With r²SCAN+rVV10, we obtain for the etch step (*Si)3SiH + OH(g) → (*Si)3Si• + H2O(g) (OH• taking H) on hydrogen-terminated silicon (111) with one Si-H bond per top-layer atom (lateral cell size: 1.15 nm²) a zero-point vibrational energy (ZPVE) correction to the reaction energy, with reactants and products at infinite separation of 0.13 eV.
Calculations on the etch step (*N)2SiF2 + HCl(g) + H2O(g) → (*N)SiClF2 + *NH + H2O(g) (HCl breaking the Si-N back bond, with H2O as the proton's relay; once the site has reacted with 1 HF; the site also has a dative bond to *NH2) on β-phase Si3N4 (0001) surface functionalized with NH2 at 6.0 groups/nm² and NH at 6.0 groups/nm² (lateral cell size: 1.50 nm²) with r²SCAN+rVV10 yield a zero-point vibrational energy (ZPVE) correction to the reaction energy, with reactants and products at infinite separation of 0.13 eV.
With r²SCAN+rVV10, we obtain for the reaction GeH3* → GeH2* + H* (decomposition of an adsorbed fragment; the group's H moves to a surface Ge atom that is two bonds from its site, and its Ge atom bonds to a surface Ge atom that is two bonds from its site) at the two atoms of one dimer (Ge-GeH3 and Ge-H) on otherwise clean Ge(001)-2×1, strained by +1.5% in its plane (2.64 nm² cell) (remark: a state with two lone dangling bonds may have a lower, spin-polarized form) a zero-point vibrational energy (ZPVE) correction to the reaction energy of -0.01 eV.
Calculations on the reaction In-O-H* + SiH3(NiPr2) → In-O-SiH3* + HNiPr2 (next cycle's ligand exchange; following O-H* + InMe3 → O-InMe2* + CH4 and then O-InMe2* + H2O → O-InMe(OH)* + CH4 and then O-InMe(OH)* + H2O → O-In(OH)2* + CH4; the grafted In is bonded to one O and one OH of the surface) on α-cristobalite SiO2(101) with 4.9 single silanols per nm² (1.63 nm² cell) with r²SCAN+rVV10 (remark: other bonds change too; the starting surface has a lower form) yield a ΔE_ZPE of reaction, separated products minus separated reactants of 0.03 eV.